First-principles data

According to EAM (force field), Fe2CoPd [P4/mmm] (-1.5% biaxial strain in the (001) plane, other dimensions held) has a strain energy Es of 6.296 meV atom⁻¹ and a mean biaxial stress (tension positive) of -5.610 GPa.
According to PBE, GeSi2N4 [Imma, orthorhombic] (+1.6% biaxial strain in the (001) plane, other dimensions held) has a ⟨dNN⟩ of 1.857 Å, a shortest Si–neighbor distance in the first coordination shell of 1.807 Å and a d_max from Si to its first coordination shell of 1.955 Å.
At the PBE+U level, BaV2O4 [Pca21, orthorhombic] shows an E_f of -2.55 eV per atom.
According to PBE, NiAg2Al3 [P4/mmm, tetragonal] (-0.75% biaxial strain in the (001) plane) has a volume of 15.1 Å³/atom.
According to PBE+D3(BJ), Nb2WMoS8 [Pmm2] (+1% uniaxial strain along [100]) has a unit-cell parameter a of 3.265 Å, a length of lattice vector b of 11.93 Å, a lattice constant c of 5.599 Å, a ρ of 5.498 g/cm^3, a ⟨dNN⟩ of 2.419 Å and a shortest S–neighbor distance in the first coordination shell of 2.407 Å.
At the MACE-MPA-0 (machine-learned potential) level, LiCa2GaO4 [P4/mmm, tetragonal] shows a lowest zone-center optical phonon frequency (negative if imaginary) of -152.0 cm⁻¹.
According to PBE, ordered Cd0.25Hg0.25Zn0.5S [P3m1, trigonal] (remark: without LO-TO splitting) has a top zone-centre optical mode of 319 cm⁻¹.
According to PBEsol, Al2AsSb [P-4m2] has a unit-cell parameter a of 4.185 Å, a lattice constant c of 5.919 Å, a ρ of 4.014 g/cm^3, a ⟨dNN⟩ of 2.533 Å, a shortest Sb–neighbor distance in the first coordination shell of 2.628 Å and a d_max from Sb to its first coordination shell of 2.628 Å.
According to LDA, ordered W0.5Mo0.5O3 [P4mm, tetragonal] (remark: doubtful: it includes the strain energy of another functional's geometry) has an E_f of -2.32 eV per atom.
According to MACE-MPA-0 (machine-learned potential), ordered Sn0.375Si0.625 [P-43m, cubic] (+2.4% uniaxial strain along [111]) has a strain energy Es of 3.844 meV atom⁻¹ and a stress along the uniaxial loading direction (positive for tension) of 1.990 GPa.
According to revPBE+D3(BJ), PbAl2SnO6 [I-42m, tetragonal] has a computed energy band gap of 0.38 eV.
At the RPBE level, barium titanium oxide (BaTiO3) [Pm-3m, cubic] (on the lattice of PbTiO3) shows an orientationally averaged effective hole mass (harmonic average) of 1.153 m0.